Crystal, Symmetry, Method, Formation enthalpy [eV atom⁻¹]
orthorhombic Ti3MoN4, No. 65, r2SCAN, -1.5
cubic KBaBi6, No. 225, r2SCAN, -0.3
cubic PbCu4Au3O12, No. 204, r2SCAN, -0.5
monoclinic ReBr4, No. 12, r²SCAN+rVV10, -0.4
YAlBr6, P-1, r2SCAN, -1.7
tetragonal CrTaO4, No. 109, MS2, -2.7
triclinic NiPtO3, No. 2, r²SCAN+U, -0.9
hexagonal Sc2WRe3, No. 194, r2SCAN, -0.3
BaFeSi4O10, P4/ncc, r²SCAN+U, -3.0
orthorhombic Re3B4, No. 63, r2SCAN, -0.4
trigonal KZn2ScSe4, No. 164, HSE06, -1.3
triclinic Li7Cd5GaGe3O16, No. 1, r2SCAN, -1.9